Relaxed structures from a DFT study of the Si-terminated fluorite NiSi2(111) / 7 atomic planes of N-terminated rock-salt TaN(111) / Si-terminated fluorite NiSi2(111) junction

They can include metastable forms and reference structures, such as a clean host or a free molecule. Learned potentials proposed many of the starting structures, and made any amorphous part.

The stack (N16Ni24Si48Ta12), relaxed in r2SCAN under constraints:
100
Lattice="6.4072 0 0 -3.2036 5.5488 0 0 0 47" pbc="T T F"
Si 3.926 0.592 5.828
Si 0.722 2.442 5.828
Si 3.926 4.291 5.828
Ni 1.79 0.592 6.666
Ni 4.994 2.442 6.666
Ni 1.79 4.291 6.666
Si 6.061 0.592 7.504
Si 2.858 2.442 7.504
Si -0.346 4.291 7.504
Si 1.79 0.592 9.011
Si 4.994 2.442 9.011
Si 1.79 4.291 9.011
Ni 6.061 0.592 9.849
Ni 2.858 2.442 9.849
Ni -0.346 4.291 9.849
Si 3.926 0.592 10.687
Si 0.722 2.442 10.687
Si 3.926 4.291 10.687
Si 6.064 0.59 12.202
Si 2.858 2.44 12.194
Si -0.34 4.299 12.186
Ni 3.926 0.599 13.016
Ni 0.718 2.455 12.995
Ni -2.465 4.278 12.998
Si 1.807 4.299 13.849
Si 1.777 0.603 13.851
Si -1.405 2.437 13.895
Si 3.92 0.607 15.412
Si 0.709 2.461 15.383
Si -2.464 4.267 15.387
Ni 1.733 0.613 16.111
Ni 1.818 4.315 16.106
Ni 5.006 2.39 16.224
Si -0.343 4.365 16.846
Si 2.827 2.435 16.933
Si 6.042 0.52 17.222
Ta -0.683 2.85 18.835
N 5.832 0.757 19.047
N 2.647 0.936 19.543
N 0.951 3.674 19.507
N 4.19 3.716 19.508
Ta 2.578 2.731 20.277
Ta 4.288 0 20.426
Ta 0.955 0.046 20.522
N 1.1 1.862 21.74
N 2.492 4.479 21.668
N 4.056 1.879 21.785
N -0.541 4.755 21.825
Ta 5.776 0.923 22.662
Ta -2.201 3.922 22.798
Ta 0.95 3.532 23.016
Ta 2.583 0.983 23.153
N 4.304 0.027 24.029
N -0.711 2.699 23.99
N 0.852 0.043 24.074
N 2.664 2.975 24.147
Ta 0.997 1.859 25.293
Ta 4.071 1.905 25.388
Ta 2.578 4.723 25.538
N 5.712 0.97 26.271
N 0.966 3.738 26.307
N 4.205 3.78 26.308
N 2.528 1.149 26.767
Ta -0.568 4.604 26.979
Si 2.318 1.386 28.592
Si 2.329 5.019 28.881
Si -0.909 3.089 28.968
Ni 0.15 5.064 29.59
Ni 0.219 1.292 29.703
Ni 3.338 3.14 29.708
Si 4.439 1.299 30.403
Si 1.212 3.187 30.427
Si -1.961 4.993 30.431
Si 0.154 5.017 31.919
Si 0.175 1.302 31.963
Si 3.349 3.156 31.965
Ni 4.434 1.306 32.799
Ni 1.214 3.176 32.816
Ni -1.97 4.999 32.819
Si 2.295 1.315 33.612
Si -0.911 3.155 33.628
Si 2.298 5.014 33.62
Si 4.434 1.313 35.128
Si 1.23 3.163 35.128
Si -1.974 5.013 35.128
Ni 2.297 1.313 35.965
Ni -0.906 3.163 35.965
Ni 2.298 5.013 35.965
Si 0.162 1.313 36.803
Si 3.366 3.163 36.803
Si 0.162 5.013 36.803
Si 2.297 1.313 38.31
Si -0.906 3.163 38.31
Si 2.298 5.013 38.31
Ni 0.162 1.313 39.148
Ni 3.366 3.163 39.148
Ni 0.162 5.013 39.148
Si 4.434 1.313 39.986
Si 1.23 3.163 39.986
Si -1.974 5.013 39.986

The stack (N16Ni24Si48Ta12), relaxed in r2SCAN under constraints:
100
Lattice="6.4072 0 0 -3.2036 5.5488 0 0 0 47" pbc="T T F"
Si 4.513 0.5 5.48
Si 1.31 2.349 5.48
Si -1.894 4.199 5.48
Ni 2.378 0.5 6.317
Ni -0.826 2.349 6.317
Ni 2.378 4.199 6.317
Si 0.242 0.5 7.155
Si 3.445 2.349 7.155
Si 0.242 4.199 7.155
Si 2.378 0.5 8.662
Si -0.826 2.349 8.662
Si 2.378 4.199 8.662
Ni 0.242 0.5 9.5
Ni 3.445 2.349 9.5
Ni 0.242 4.199 9.5
Si 4.513 0.5 10.338
Si 1.31 2.349 10.338
Si -1.894 4.199 10.338
Si 0.24 0.5 11.841
Si 3.447 2.345 11.844
Si 0.246 4.197 11.843
Ni -1.892 4.202 12.644
Ni 4.514 0.496 12.664
Ni 1.312 2.345 12.667
Si 2.38 0.488 13.504
Si -0.831 2.351 13.494
Si 2.386 4.196 13.492
Si 1.299 2.333 15.035
Si -1.879 4.188 15.019
Si 4.506 0.471 15.051
Ni 2.381 0.464 15.79
Ni -0.85 2.326 15.762
Ni 2.392 4.188 15.759
Si 3.396 2.303 16.545
Si 0.215 0.477 16.572
Si 0.291 4.145 16.648
Ta 1.723 0.998 18.685
Ta 3.102 3.736 18.67
Ta 0.108 3.647 19.134
N -1.617 4.65 19.241
N 0.16 1.711 19.586
N 3.318 1.934 19.55
N 1.66 4.688 19.644
Ta 4.807 1.03 20.697
N -1.499 2.786 21.75
N 3.426 0.352 22.049
N -0.117 0.352 22.122
N 1.644 3.342 22.305
Ta 3.169 2.353 22.944
Ta -1.514 5.206 22.929
Ta 0.082 2.269 22.984
Ta 1.666 5.035 23.745
N 1.71 1.262 23.945
N 3.491 4.002 24.07
N -0.208 4.075 24.083
N 4.957 1.519 24.217
Ta -1.564 3.158 25.58
N 1.624 4.961 25.876
N 3.624 1.764 26.555
N 0.219 2.814 26.555
N -2.208 4.881 26.567
Ta -0.376 0.774 26.973
Ta 2.159 3.232 27.012
Ta -0.176 5.404 26.985
Si 1.605 1.297 28.943
Si -1.599 3.149 28.944
Si 1.607 5.003 28.926
Ni -0.525 1.29 29.764
Ni 2.662 3.152 29.773
Ni -0.523 5.007 29.765
Si 3.744 1.315 30.562
Si 0.522 3.146 30.563
Si -2.656 4.99 30.563
Si -0.531 1.299 32.063
Si 2.672 3.155 32.066
Si -0.526 5.001 32.063
Ni 3.741 1.304 32.919
Ni 0.537 3.149 32.92
Ni -2.661 5.003 32.919
Si 1.607 1.303 33.747
Si -1.597 3.152 33.745
Si 1.607 5.002 33.74
Si 3.743 1.306 35.247
Si 0.54 3.155 35.247
Si -2.664 5.004 35.247
Ni 1.608 1.306 36.085
Ni -1.596 3.155 36.085
Ni 1.607 5.004 36.085
Si -0.528 1.306 36.923
Si 2.675 3.155 36.923
Si -0.529 5.004 36.923
Si 1.608 1.306 38.43
Si -1.596 3.155 38.43
Si 1.607 5.004 38.43
Ni -0.528 1.306 39.268
Ni 2.675 3.155 39.268
Ni -0.529 5.004 39.268
Si 3.743 1.306 40.106
Si 0.54 3.155 40.106
Si -2.664 5.004 40.106

The stack (N16Ni24Si48Ta12), relaxed in r2SCAN under constraints:
100
Lattice="6.4072 0 0 -3.2036 5.5488 0 0 0 47" pbc="T T F"
Si 0.509 0.777 5.119
Si 3.712 2.627 5.119
Si 0.509 4.476 5.119
Ni 4.78 0.777 5.957
Ni 1.577 2.627 5.957
Ni -1.627 4.476 5.957
Si 2.644 0.777 6.794
Si -0.559 2.627 6.794
Si 2.644 4.476 6.794
Si 4.78 0.777 8.301
Si 1.577 2.627 8.301
Si -1.627 4.476 8.301
Ni 2.644 0.777 9.139
Ni -0.559 2.627 9.139
Ni 2.644 4.476 9.139
Si 0.509 0.777 9.977
Si 3.712 2.627 9.977
Si 0.509 4.476 9.977
Si 2.639 0.769 11.483
Si -0.563 2.638 11.483
Si 2.656 4.478 11.483
Ni 0.494 0.808 12.299
Ni 3.695 2.6 12.296
Ni 0.543 4.477 12.299
Si -1.625 4.478 13.04
Si 4.781 0.781 13.2
Si 1.578 2.629 13.213
Si 0.504 0.813 14.688
Si 3.688 2.609 14.687
Si 0.537 4.469 14.691
Ni -1.628 4.479 15.227
Ni 4.778 0.785 15.521
Ni 1.575 2.63 15.566
Si 2.602 0.644 16.31
Si -0.664 2.739 16.321
Si 2.776 4.52 16.289
Ta 4.793 0.767 18.189
Ta 1.682 0.775 18.707
Ta -0.047 3.456 18.716
Ta 3.14 3.618 18.661
N -0.072 1.589 19.216
N 3.309 1.696 19.214
N 1.549 4.563 19.224
N -1.619 4.459 19.364
N 1.653 0.777 21.983
N 0.045 3.529 21.981
N 4.967 0.844 22.123
N 3.377 3.597 22.114
Ta 1.756 2.718 22.747
Ta 0.185 5.439 22.734
Ta -1.447 2.674 23.048
Ta -2.984 5.49 23.048
N 3.198 1.654 24.075
N 1.532 4.411 24.053
N 0.267 1.745 24.247
N -1.392 4.619 24.231
Ta 1.947 0.992 25.391
Ta 0.22 3.628 25.405
N 1.876 2.793 26.408
N -1.383 2.663 26.496
N 0.156 5.442 26.468
Ta 3.468 3.571 27.205
N 0.229 0.085 27.251
Ta 4.773 0.856 27.308
Si 0.436 0.351 29.075
Si 3.516 2.183 29.284
Si 0.354 4.046 29.252
Ni 4.668 0.37 29.96
Ni -1.808 4.071 30.011
Ni 1.402 2.186 30.066
Si 2.502 0.34 30.787
Si -0.73 2.226 30.806
Si 2.471 4.073 30.81
Si 4.623 0.376 32.298
Si 1.399 2.215 32.341
Si -1.807 4.071 32.319
Ni 2.487 0.365 33.157
Ni -0.74 2.227 33.176
Ni 2.466 4.076 33.173
Si 0.343 0.375 33.987
Si 3.538 2.223 33.994
Si 0.336 4.071 33.998
Si 2.476 0.376 35.497
Si -0.727 2.226 35.497
Si 2.476 4.076 35.497
Ni 0.34 0.376 36.335
Ni 3.544 2.226 36.335
Ni 0.34 4.076 36.335
Si 4.612 0.376 37.173
Si 1.408 2.226 37.173
Si -1.795 4.076 37.173
Si 0.34 0.376 38.68
Si 3.544 2.226 38.68
Si 0.34 4.076 38.68
Ni 4.612 0.376 39.518
Ni 1.408 2.226 39.518
Ni -1.795 4.076 39.518
Si 2.476 0.376 40.356
Si -0.727 2.226 40.356
Si 2.476 4.076 40.356

The stack (N16Ni24Si48Ta12), relaxed in r2SCAN under constraints:
100
Lattice="6.4072 0 0 -3.2036 5.5488 0 0 0 47" pbc="T T F"
Si 0.455 0.869 6.029
Si 3.659 2.719 6.029
Si 0.455 4.569 6.029
Ni 4.727 0.869 6.867
Ni 1.523 2.719 6.867
Ni -1.68 4.569 6.867
Si 2.591 0.869 7.705
Si -0.613 2.719 7.705
Si 2.591 4.569 7.705
Si 4.727 0.869 9.212
Si 1.523 2.719 9.212
Si -1.68 4.569 9.212
Ni 2.591 0.869 10.05
Ni -0.613 2.719 10.05
Ni 2.591 4.569 10.05
Si 0.455 0.869 10.887
Si 3.659 2.719 10.887
Si 0.455 4.569 10.887
Si 2.609 0.866 12.396
Si -0.603 2.73 12.392
Si 2.591 4.566 12.396
Ni 0.465 0.871 13.158
Ni 3.669 2.725 13.203
Ni 0.465 4.566 13.273
Si 4.747 0.884 14.092
Si 1.54 2.701 14.108
Si -1.678 4.577 14.103
Si 0.472 0.864 15.477
Si 3.658 2.743 15.547
Si 0.555 4.561 15.698
Ni 4.805 0.94 16.386
Ni 1.598 2.57 16.409
Ni -1.746 4.6 16.389
Si -0.491 2.832 17.149
Si 2.708 0.629 17.327
Si 2.918 5.366 17.865
Ta 3.597 2.761 18.333
N -0.959 3.248 18.881
N 2.156 4.067 18.98
N 3.258 0.816 19.103
N 0.245 0.757 19.278
Ta 0.796 2.692 19.654
Ta 4.888 0.053 20.449
Ta -1.306 5.498 20.469
N 0.185 4.043 21.079
N 1.69 1.81 21.434
N 4.946 1.766 21.615
N 3.357 4.631 21.584
Ta -1.376 3.622 22.565
Ta 1.647 3.685 22.647
Ta 3.301 0.855 22.714
Ta 0.206 0.92 22.856
N 3.36 2.771 23.836
N 1.648 5.467 23.895
N 0.06 2.963 23.991
N -1.385 5.372 24.096
Ta 5.059 1.694 25.024
Ta 1.633 1.838 24.985
Ta 3.188 4.562 25.067
Ta -0.315 4.632 25.803
N 0.257 0.814 26.239
N 3.339 1.026 26.164
N 1.514 3.857 26.186
N -1.813 3.325 26.378
Si 3.886 2.065 27.549
Si 0.85 0.713 27.93
Si 1.232 4.243 27.957
Ni -1.024 4.463 28.626
Ni 5.218 0.666 28.924
Ni 2.119 2.442 28.931
Si -0.074 2.53 29.54
Si 3.214 4.352 29.54
Si 3.15 0.64 29.73
Si -1.112 4.328 31.022
Si 5.281 0.647 31.157
Si 2.083 2.481 31.164
Ni -0.061 2.51 32.004
Ni 3.181 4.341 31.985
Ni 3.139 0.613 32.063
Si 1.005 0.648 32.819
Si 4.218 2.488 32.814
Si 1.036 4.334 32.817
Si 3.156 0.646 34.331
Si -0.048 2.496 34.331
Si 3.156 4.345 34.331
Ni 1.02 0.646 35.169
Ni 4.223 2.496 35.169
Ni 1.02 4.345 35.169
Si 5.291 0.646 36.007
Si 2.088 2.496 36.007
Si -1.116 4.345 36.007
Si 1.02 0.646 37.514
Si 4.223 2.496 37.514
Si 1.02 4.345 37.514
Ni 5.291 0.646 38.352
Ni 2.088 2.496 38.352
Ni -1.116 4.345 38.352
Si 3.156 0.646 39.19
Si -0.048 2.496 39.19
Si 3.156 4.345 39.19

The stack (N16Ni24Si48Ta12), relaxed in r2SCAN under constraints:
100
Lattice="6.4072 0 0 -3.2036 5.5488 0 0 0 47" pbc="T T F"
Si 0.455 0.869 6.5
Si 3.659 2.719 6.5
Si 0.455 4.569 6.5
Ni 4.727 0.869 7.338
Ni 1.523 2.719 7.338
Ni -1.68 4.569 7.338
Si 2.591 0.869 8.176
Si -0.613 2.719 8.176
Si 2.591 4.569 8.176
Si 4.727 0.869 9.683
Si 1.523 2.719 9.683
Si -1.68 4.569 9.683
Ni 2.591 0.869 10.521
Ni -0.613 2.719 10.521
Ni 2.591 4.569 10.521
Si 0.455 0.869 11.358
Si 3.659 2.719 11.358
Si 0.455 4.569 11.358
Si 2.604 0.866 12.868
Si -0.631 2.728 12.87
Si 2.596 4.579 12.878
Ni 0.476 0.907 13.637
Ni 3.631 2.722 13.698
Ni 0.465 4.551 13.68
Si 4.735 0.866 14.518
Si -1.679 4.58 14.52
Si 1.522 2.74 14.669
Si 0.463 0.878 15.982
Si 3.597 2.699 16.139
Si 0.469 4.522 16.137
Ni 4.787 0.831 16.742
Ni -1.724 4.603 16.751
Ni 1.441 2.605 17.09
Si -0.821 2.786 17.707
Si 2.747 0.776 17.751
Si 2.895 4.974 18.115
N 2.169 3.695 19.267
N 3.351 0.664 19.427
N 0.216 0.455 19.507
N -1.142 3.16 19.45
Ta 0.674 2.38 19.938
Ta 3.593 2.523 20.564
Ta 1.667 5.331 20.617
Ta -1.295 5.149 20.653
N 1.804 1.646 21.589
N 0.41 4.074 21.728
N 5.133 1.553 21.752
N 3.326 4.259 21.833
Ta 3.372 0.561 22.774
Ta 0.363 0.574 22.924
Ta -1.296 3.471 22.864
Ta 1.861 3.449 23.448
N 3.55 2.337 24.018
N 1.846 5.387 23.994
N 0.149 2.503 24.181
N -1.216 5.047 24.245
Ta 1.792 1.322 25.233
Ta 5.071 1.455 25.216
N 1.84 3.464 25.72
Ta -0.041 4.158 25.939
N 3.441 0.631 26.412
N 0.3 0.596 26.527
N -1.674 3.003 26.618
Ta 2.929 4.153 27.228
Si 3.902 1.753 27.769
Si 0.77 0.767 28.296
Si 0.703 4.283 28.508
Ni 1.996 2.455 29.165
Ni 5.095 0.575 29.27
Ni -1.369 4.442 29.302
Si -0.274 2.485 29.949
Si 2.979 0.635 30.107
Si 2.981 4.305 30.096
Si 5.104 0.622 31.55
Si 1.91 2.471 31.488
Si -1.313 4.341 31.559
Ni -0.219 2.48 32.371
Ni 2.958 4.316 32.44
Ni 2.971 0.638 32.453
Si 0.832 0.63 33.229
Si 4.051 2.482 33.23
Si 0.831 4.325 33.238
Si 2.978 0.632 34.74
Si -0.226 2.482 34.74
Si 2.978 4.331 34.74
Ni 0.842 0.632 35.578
Ni 4.045 2.482 35.578
Ni 0.842 4.331 35.578
Si 5.113 0.632 36.416
Si 1.91 2.482 36.416
Si -1.294 4.331 36.416
Si 0.842 0.632 37.923
Si 4.045 2.482 37.923
Si 0.842 4.331 37.923
Ni 5.113 0.632 38.761
Ni 1.91 2.482 38.761
Ni -1.294 4.331 38.761
Si 2.978 0.632 39.599
Si -0.226 2.482 39.599
Si 2.978 4.331 39.599

The stack (N16Ni24Si48Ta12), relaxed in r2SCAN under constraints:
100
Lattice="6.4072 0 0 -3.2036 5.5488 0 0 0 47" pbc="T T F"
Si 2.057 1.794 6.5
Si -1.146 3.644 6.5
Si 2.057 5.493 6.5
Ni -0.079 1.794 7.338
Ni 3.125 3.644 7.338
Ni -0.079 5.493 7.338
Si 4.193 1.794 8.176
Si 0.989 3.644 8.176
Si -2.214 5.493 8.176
Si -0.079 1.794 9.683
Si 3.125 3.644 9.683
Si -0.079 5.493 9.683
Ni 4.193 1.794 10.521
Ni 0.989 3.644 10.521
Ni -2.214 5.493 10.521
Si 2.057 1.794 11.358
Si -1.146 3.644 11.358
Si 2.057 5.493 11.358
Si 4.206 1.783 12.865
Si 0.978 3.646 12.865
Si -2.202 5.507 12.882
Ni 2.087 1.84 13.666
Ni -1.17 3.64 13.674
Ni 2.074 5.466 13.671
Si -0.072 1.789 14.501
Si -0.079 5.493 14.496
Si 3.139 3.654 14.686
Si 2.073 1.804 16.056
Si -1.219 3.591 16.113
Si 2.053 5.402 16.097
Ni -0.063 1.721 16.715
Ni -0.142 5.467 16.703
Ni 3.077 3.527 17.156
Si 4.329 1.564 17.734
Si 0.76 3.634 17.676
Si 1.161 0.275 18.007
N 3.554 4.542 19.021
N 4.882 1.213 19.401
N 0.301 3.928 19.367
N 1.866 1.081 19.453
Ta 1.932 4.924 20.424
Ta -1.321 4.839 20.544
Ta 3.401 1.95 20.606
Ta 0.441 2.205 20.575
N 3.456 3.838 21.759
N 0.184 4.033 21.911
N 4.615 0.864 21.995
N 1.958 0.953 21.998
Ta 0.108 0.263 22.776
Ta -1.285 2.77 22.852
Ta 1.7 2.899 22.969
Ta 3.34 0.055 23.408
N 0.163 1.872 24.239
N -1.574 4.64 24.196
N 1.905 4.702 24.244
N 3.378 1.983 24.36
Ta 1.714 0.952 25.608
Ta 0.163 3.719 25.557
Ta 3.426 3.805 25.581
Ta 4.94 0.905 25.703
N -1.405 4.68 26.712
N 0.037 1.958 26.778
N 1.908 4.593 26.772
N 3.254 1.345 27.108
Si 2.438 0.034 28.129
Si 2.457 4.3 28.444
Si -0.384 2.241 28.476
Ni 3.706 2.343 29.017
Ni 0.531 0.405 29.44
Ni 0.444 4.154 29.462
Si 1.594 2.283 30.049
Si 4.741 0.475 30.06
Si -1.69 4.07 30.106
Si 3.645 2.22 31.475
Si 0.458 0.382 31.654
Si 0.449 4.083 31.669
Ni 4.714 0.409 32.49
Ni 1.547 2.232 32.491
Ni -1.712 4.035 32.497
Si 2.581 0.367 33.279
Si -0.601 2.229 33.296
Si 2.578 4.091 33.296
Si 4.727 0.382 34.804
Si 1.524 2.231 34.804
Si -1.68 4.081 34.804
Ni 2.592 0.382 35.642
Ni -0.612 2.231 35.642
Ni 2.592 4.081 35.642
Si 0.456 0.382 36.48
Si 3.66 2.231 36.48
Si 0.456 4.081 36.48
Si 2.592 0.382 37.987
Si -0.612 2.231 37.987
Si 2.592 4.081 37.987
Ni 0.456 0.382 38.825
Ni 3.66 2.231 38.825
Ni 0.456 4.081 38.825
Si 4.727 0.382 39.663
Si 1.524 2.231 39.663
Si -1.68 4.081 39.663

The stack (N16Ni24Si48Ta12), relaxed in r2SCAN under constraints:
100
Lattice="6.4072 0 0 -3.2036 5.5488 0 0 0 47" pbc="T T F"
Si 3.926 0.592 5.643
Si 0.722 2.442 5.643
Si 3.926 4.291 5.643
Ni 1.79 0.592 6.481
Ni 4.994 2.442 6.481
Ni 1.79 4.291 6.481
Si 6.061 0.592 7.319
Si 2.858 2.442 7.319
Si -0.346 4.291 7.319
Si 1.79 0.592 8.826
Si 4.994 2.442 8.826
Si 1.79 4.291 8.826
Ni 6.061 0.592 9.664
Ni 2.858 2.442 9.664
Ni -0.346 4.291 9.664
Si 3.926 0.592 10.502
Si 0.722 2.442 10.502
Si 3.926 4.291 10.502
Si 6.064 0.59 12.01
Si 2.854 2.443 12.001
Si -0.349 4.296 12.004
Ni 3.925 0.601 12.826
Ni 0.719 2.452 12.824
Ni 3.924 4.278 12.839
Si 1.781 0.594 13.655
Si -1.405 2.433 13.697
Si 1.785 4.297 13.677
Si 3.928 0.597 15.189
Si 0.726 2.442 15.195
Si 3.911 4.253 15.208
Ni 1.762 0.581 15.928
Ni 5.018 2.395 16.034
Ni 1.782 4.297 15.979
Si -0.398 4.294 16.705
Si 2.842 2.418 16.756
Si 6.09 0.499 16.897
N 5.761 0.551 18.705
Ta -0.902 2.543 18.696
Ta 0.802 5.027 18.789
N 0.801 3.231 19.461
N 2.551 0.445 19.628
N 4.014 3.295 19.596
Ta -2.088 5.049 20.617
Ta 2.397 2.377 20.758
N 0.751 1.315 21.713
N 2.461 4.276 21.718
N 3.867 1.504 21.913
N -0.901 4.255 22.007
Ta 5.425 0.536 22.73
Ta 0.847 3.238 22.889
Ta 2.291 0.569 23.191
Ta 3.959 3.327 23.165
N -0.842 2.259 24.063
N 0.856 5.225 24.118
N -2.632 5.152 24.205
N 2.339 2.583 24.317
Ta 0.745 1.45 25.301
Ta 3.846 1.459 25.468
Ta 2.383 4.333 25.822
N 0.719 3.313 26.342
N 5.475 0.649 26.35
N 4.009 3.31 26.401
N 2.3 0.702 26.793
Ta -0.783 4.18 27.042
Si 2.129 0.902 28.644
Si 2.18 4.478 28.785
Si -1.091 2.561 28.991
Ni -0.031 4.54 29.593
Ni 0.04 0.777 29.724
Ni 3.171 2.611 29.756
Si 4.271 0.759 30.407
Si 1.041 2.678 30.431
Si -2.15 4.472 30.439
Si -0.024 4.49 31.925
Si -0.005 0.776 31.977
Si 3.176 2.625 31.994
Ni 4.257 0.773 32.817
Ni 1.035 2.649 32.829
Ni -2.145 4.474 32.833
Si 2.118 0.789 33.624
Si -1.089 2.627 33.636
Si 2.122 4.484 33.63
Si 4.258 0.788 35.139
Si 1.054 2.638 35.139
Si -2.15 4.488 35.139
Ni 2.121 0.788 35.976
Ni -1.082 2.638 35.976
Ni 2.122 4.488 35.976
Si -0.014 0.788 36.814
Si 3.19 2.638 36.814
Si -0.014 4.488 36.814
Si 2.121 0.788 38.321
Si -1.082 2.638 38.321
Si 2.122 4.488 38.321
Ni -0.014 0.788 39.159
Ni 3.19 2.638 39.159
Ni -0.014 4.488 39.159
Si 4.258 0.788 39.997
Si 1.054 2.638 39.997
Si -2.15 4.488 39.997

The stack (N16Ni24Si48Ta12), relaxed in r2SCAN under constraints:
100
Lattice="6.4072 0 0 -3.2036 5.5488 0 0 0 47" pbc="T T F"
Si 3.926 0.592 5.828
Si 0.722 2.442 5.828
Si 3.926 4.291 5.828
Ni 1.79 0.592 6.666
Ni 4.994 2.442 6.666
Ni 1.79 4.291 6.666
Si 6.061 0.592 7.504
Si 2.858 2.442 7.504
Si -0.346 4.291 7.504
Si 1.79 0.592 9.011
Si 4.994 2.442 9.011
Si 1.79 4.291 9.011
Ni 6.061 0.592 9.849
Ni 2.858 2.442 9.849
Ni -0.346 4.291 9.849
Si 3.926 0.592 10.687
Si 0.722 2.442 10.687
Si 3.926 4.291 10.687
Si 6.065 0.591 12.202
Si 2.857 2.444 12.195
Si -0.339 4.302 12.19
Ni 3.925 0.607 13.009
Ni 0.716 2.455 12.993
Ni -2.463 4.279 12.998
Si 1.78 0.603 13.849
Si 1.803 4.303 13.832
Si -1.404 2.438 13.901
Si 3.911 0.62 15.419
Si 0.722 2.455 15.387
Si 3.937 4.249 15.395
Ni 1.735 0.602 16.102
Ni 1.808 4.316 16.07
Ni 5.01 2.387 16.233
Si -0.338 4.367 16.836
Si 2.799 2.45 17.04
Si 6.053 0.477 17.182
Ta -0.647 2.748 18.784
N 5.882 0.677 19.034
N 0.969 3.617 19.425
N 2.706 0.73 19.476
N 4.259 3.614 19.484
Ta 2.594 2.594 20.005
Ta 1.131 5.468 20.358
Ta -2.174 5.477 20.526
N 2.638 4.344 21.509
N 1.202 1.775 21.622
N 4.121 1.702 21.708
N -0.588 4.669 21.764
Ta 5.89 0.81 22.635
Ta 1.018 3.601 22.662
Ta 4.13 3.69 22.937
Ta 2.755 0.843 23.096
N -0.529 2.673 23.819
N 1.11 5.424 23.913
N 1.022 0.064 24.114
N 2.516 2.652 24.109
Ta 2.58 4.551 25.069
Ta 0.658 1.878 25.209
N 5.63 0.934 26.198
N 0.963 3.633 26.231
N 4.176 3.697 26.365
Ta 4.176 1.901 27.037
N 2.42 0.828 27.121
Ta -0.528 4.384 27.129
Si 2.091 0.88 28.929
Si -1.032 2.634 29.121
Si 2.136 4.51 29.07
Ni 3.196 2.631 29.847
Ni -0.04 4.533 29.792
Ni 0.012 0.798 29.898
Si 4.253 0.782 30.637
Si 1.067 2.675 30.618
Si -2.155 4.486 30.631
Si 3.193 2.631 32.149
Si -0.024 4.495 32.129
Si -0.006 0.786 32.171
Ni 4.257 0.779 33
Ni 1.054 2.651 32.987
Ni -2.148 4.476 33.002
Si 2.118 0.79 33.816
Si -1.08 2.633 33.822
Si 2.125 4.485 33.825
Si 4.257 0.788 35.324
Si 1.053 2.638 35.324
Si -2.151 4.488 35.324
Ni 2.12 0.788 36.161
Ni -1.083 2.638 36.161
Ni 2.121 4.488 36.161
Si -0.015 0.788 36.999
Si 3.189 2.638 36.999
Si -0.015 4.488 36.999
Si 2.12 0.788 38.506
Si -1.083 2.638 38.506
Si 2.121 4.488 38.506
Ni -0.015 0.788 39.344
Ni 3.189 2.638 39.344
Ni -0.015 4.488 39.344
Si 4.257 0.788 40.182
Si 1.053 2.638 40.182
Si -2.151 4.488 40.182

The stack (N16Ni24Si48Ta12), relaxed in r2SCAN under constraints:
100
Lattice="6.4072 0 0 -3.2036 5.5488 0 0 0 47" pbc="T T F"
Si 3.926 0.592 5.643
Si 0.722 2.442 5.643
Si 3.926 4.291 5.643
Ni 1.79 0.592 6.481
Ni 4.994 2.442 6.481
Ni 1.79 4.291 6.481
Si 6.061 0.592 7.319
Si 2.858 2.442 7.319
Si -0.346 4.291 7.319
Si 1.79 0.592 8.826
Si 4.994 2.442 8.826
Si 1.79 4.291 8.826
Ni 6.061 0.592 9.664
Ni 2.858 2.442 9.664
Ni -0.346 4.291 9.664
Si 3.926 0.592 10.502
Si 0.722 2.442 10.502
Si 3.926 4.291 10.502
Si 6.065 0.591 12.016
Si 2.858 2.442 12.009
Si -0.342 4.297 12.002
Ni 3.925 0.597 12.82
Ni 0.72 2.453 12.816
Ni -2.468 4.282 12.819
Si 1.783 0.602 13.668
Si 5 2.434 13.699
Si 1.803 4.299 13.666
Si 3.92 0.596 15.212
Si 0.71 2.455 15.206
Si -2.46 4.27 15.208
Ni 1.753 0.609 15.933
Ni 1.812 4.307 15.926
Ni 5 2.392 16.014
Si 2.834 2.445 16.735
Si -0.339 4.344 16.708
Si 6.042 0.535 16.953
Ta -0.826 2.805 18.676
N 5.906 0.745 18.77
N 2.483 0.694 19.533
N 0.789 3.501 19.499
N 4.026 3.577 19.471
Ta -2.434 5.513 20.068
Ta 0.642 5.194 20.548
Ta 2.411 2.622 20.645
N 2.557 4.544 21.56
N 0.88 1.475 21.664
N 3.977 1.669 21.738
N -0.691 4.484 21.853
Ta 5.581 0.753 22.681
Ta 1.014 3.419 22.91
Ta 4.142 3.616 22.909
Ta 2.418 0.765 23.119
N -0.739 2.492 23.957
N -2.466 5.342 24.1
N 0.989 5.42 24.055
N 2.583 2.78 24.21
Ta 0.903 1.643 25.216
Ta 4.016 1.674 25.376
Ta 2.546 4.525 25.763
N 5.65 0.862 26.245
N 0.891 3.483 26.249
N 4.177 3.524 26.321
N 2.482 0.909 26.686
Ta -0.602 4.38 26.943
Si 2.307 1.103 28.543
Si 2.358 4.676 28.657
Si -0.912 2.762 28.888
Ni 0.147 4.741 29.487
Ni 0.217 0.976 29.617
Ni 3.349 2.811 29.654
Si 4.45 0.958 30.3
Si 1.22 2.879 30.322
Si -1.975 4.673 30.332
Si 0.153 4.69 31.818
Si 0.172 0.975 31.869
Si 3.354 2.824 31.889
Ni 4.435 0.971 32.713
Ni 1.212 2.848 32.722
Ni -1.967 4.673 32.728
Si 2.295 0.988 33.517
Si -0.911 2.826 33.529
Si 2.3 4.683 33.523
Si 4.435 0.987 35.033
Si 1.231 2.837 35.033
Si -1.973 4.687 35.033
Ni 2.298 0.987 35.87
Ni -0.905 2.837 35.87
Ni 2.299 4.687 35.87
Si 0.163 0.987 36.708
Si 3.367 2.837 36.708
Si 0.163 4.687 36.708
Si 2.298 0.987 38.215
Si -0.905 2.837 38.215
Si 2.299 4.687 38.215
Ni 0.163 0.987 39.053
Ni 3.367 2.837 39.053
Ni 0.163 4.687 39.053
Si 4.435 0.987 39.891
Si 1.231 2.837 39.891
Si -1.973 4.687 39.891
